r²SCAN predicts that Rh3Tl2S2 in R-3m has an avg. Bader charge (Rh) of 0.02 e, an avg. Bader charge (Tl) of 0.52 e and an avg. Bader charge (S) of -0.56 e.
r²SCAN predicts that Ti2MoFe in P4/mmm has an avg. Bader charge (Ti) of 1.13 e, an avg. Bader charge (Mo) of -1.12 e and an avg. Bader charge (Fe) of -1.14 e.
r²SCAN predicts that Ba2AgAu3Zn4 in P-4m2 has an avg. Bader charge (Ba) of 1.32 e, an avg. Bader charge (Ag) of -0.43 e, an avg. Bader charge (Au) of -1.02 e and an avg. Bader charge (Zn) of 0.22 e.
r2SCAN+U predicts that ZnNiAlO4 in C2/c has an avg. Bader charge (Zn) of 1.35 e, an avg. Bader charge (Ni) of 1.45 e, an avg. Bader charge (Al) of 2.58 e and an avg. Bader charge (O) of -1.35 e.
r²SCAN predicts that Ni4Pt4Cu in I4/mmm has an avg. Bader charge (Ni) of 0.30 e, an avg. Bader charge (Pt) of -0.39 e and an avg. Bader charge (Cu) of 0.36 e.
r2SCAN+rVV10 gives Cu(C3H4O3N)2·2H2O in P-1 an avg. Bader charge (N) of -0.66 e, an avg. Bader charge (H) of 0.36 e, an avg. Bader charge (Cu) of 1.23 e, an avg. Bader charge (C) of 0.79 e and an avg. Bader charge (O) of -1.12 e.
r2SCAN+rVV10 gives C15H18N2O3 in P21 an avg. Bader charge (C) of 0.28 e, an avg. Bader charge (H) of 0.13 e, an avg. Bader charge (O) of -1.26 e and an avg. Bader charge (N) of -1.33 e.
r²SCAN predicts that YPd12Sn3 in P4/mmm has an avg. Bader charge (Y) of 1.73 e, an avg. Bader charge (Pd) of -0.36 e and an avg. Bader charge (Sn) of 0.87 e.
r2SCAN+rVV10 gives RbCdSnBr5 in C2/c an avg. Bader charge (Rb) of 0.87 e, an avg. Bader charge (Cd) of 1.03 e, an avg. Bader charge (Sn) of 1.21 e and an avg. Bader charge (Br) of -0.62 e.
r²SCAN predicts that Ca2CdN2 in I4/mmm has an avg. Bader charge (Ca) of 1.46 e, an avg. Bader charge (Cd) of 0.46 e and an avg. Bader charge (N) of -1.69 e.
r²SCAN gives TiAl2 in I41/amd an avg. Bader charge (Ti) of 0.87 e and an avg. Bader charge (Al) of -0.44 e.
r²SCAN gives Zr4RhPt in I422 an avg. Bader charge (Zr) of 0.97 e, an avg. Bader charge (Rh) of -1.73 e and an avg. Bader charge (Pt) of -2.16 e.
r²SCAN predicts that BaSr3Ag4 in Im-3m has an avg. Bader charge (Ba) of 1.09 e, an avg. Bader charge (Sr) of 1.30 e and an avg. Bader charge (Ag) of -1.25 e.
r²SCAN predicts that Zr2AuGa2 in P4/mbm has an avg. Bader charge (Zr) of 1.42 e, an avg. Bader charge (Au) of -1.45 e and an avg. Bader charge (Ga) of -0.69 e.
r²SCAN predicts that AgMnSeF2 in P4/mmm has an avg. Bader charge (Ag) of 0.48 e, an avg. Bader charge (Mn) of 1.71 e, an avg. Bader charge (Se) of -0.66 e and an avg. Bader charge (F) of -0.77 e.
r²SCAN gives BaCr5S8 in C2/m an avg. Bader charge (Ba) of 1.51 e, an avg. Bader charge (Cr) of 1.37 e and an avg. Bader charge (S) of -1.05 e.
r²SCAN predicts that Ce4O4S3 in Pbam has an avg. Bader charge (Ce) of 2.16 e, an avg. Bader charge (O) of -1.24 e and an avg. Bader charge (S) of -1.22 e.
r²SCAN gives Hf3ZnN in C2/m an avg. Bader charge (Hf) of 1.07 e, an avg. Bader charge (Zn) of -1.22 e and an avg. Bader charge (N) of -2.00 e.
r²SCAN gives MgSnN2 in I-42d an avg. Bader charge (Mg) of 1.70 e, an avg. Bader charge (Sn) of 1.96 e and an avg. Bader charge (N) of -1.83 e.
r²SCAN predicts that ScCo2Si4 in Pnma has an avg. Bader charge (Sc) of 1.52 e, an avg. Bader charge (Co) of -1.08 e and an avg. Bader charge (Si) of 0.16 e.
r2SCAN+U predicts that Sr2MnWO6 in P21/c has an avg. Bader charge (Sr) of 1.64 e, an avg. Bader charge (Mn) of 1.57 e, an avg. Bader charge (W) of 3.17 e and an avg. Bader charge (O) of -1.34 e.
r²SCAN predicts that InSbO4 in Cmmm has an avg. Bader charge (In) of 2.05 e, an avg. Bader charge (Sb) of 3.07 e and an avg. Bader charge (O) of -1.28 e.
r2SCAN+U+rVV10 predicts that CsMnTiBr6 in C2 has an avg. Bader charge (Cs) of 0.88 e, an avg. Bader charge (Mn) of 1.36 e, an avg. Bader charge (Ti) of 1.82 e and an avg. Bader charge (Br) of -0.68 e.
r²SCAN predicts that U2Mn3Si5 in P4/mnc has an avg. Bader charge (U) of 1.33 e, an avg. Bader charge (Mn) of 0.12 e and an avg. Bader charge (Si) of -0.60 e.
r²SCAN gives Mg2CoSi2 in C2/m an avg. Bader charge (Mg) of 1.60 e, an avg. Bader charge (Co) of -1.04 e and an avg. Bader charge (Si) of -1.08 e.
r2SCAN+rVV10 predicts that C5H3NOS in P21/c has an avg. Bader charge (C) of 0.26 e, an avg. Bader charge (H) of 0.30 e, an avg. Bader charge (O) of -1.22 e, an avg. Bader charge (N) of -1.32 e and an avg. Bader charge (S) of 0.36 e.
r²SCAN gives Sc2ZrRh in P4/mmm an avg. Bader charge (Sc) of 1.35 e, an avg. Bader charge (Zr) of -0.67 e and an avg. Bader charge (Rh) of -2.03 e.
r²SCAN gives Pr3Si2S8Br in C2/c an avg. Bader charge (Pr) of 2.03 e, an avg. Bader charge (Si) of 2.73 e, an avg. Bader charge (S) of -1.36 e and an avg. Bader charge (Br) of -0.71 e.
r²SCAN predicts that Zr2RhGa in P21/m has an avg. Bader charge (Zr) of 1.51 e, an avg. Bader charge (Rh) of -1.94 e and an avg. Bader charge (Ga) of -1.08 e.
r²SCAN predicts that BaPdPtGa2 in P4/nmm has an avg. Bader charge (Ba) of 1.29 e, an avg. Bader charge (Pd) of -0.71 e, an avg. Bader charge (Pt) of -1.33 e and an avg. Bader charge (Ga) of 0.37 e.
r2SCAN+U gives Tutton salt Tl2Co(SeO4)2·6H2O an avg. Bader charge (Tl) of 0.85 e, an avg. Bader charge (Co) of 1.49 e, an avg. Bader charge (H) of 0.64 e, an avg. Bader charge (Se) of 2.94 e and an avg. Bader charge (O) of -1.20 e.
r²SCAN predicts that Ni2IrSi in Fmmm has an avg. Bader charge (Ni) of 0.02 e, an avg. Bader charge (Ir) of -1.04 e and an avg. Bader charge (Si) of 1.00 e.